4H-SiC in P63mc, Mg on Si's site next to Ti on Si's site, 4H polytype, charge -1, C1 symmetry by PBEsol at r²SCAN's lattice → interatomic distance d_Mg–C from the defect Mg, averaged over 4 adjacent C atoms 2.090 Å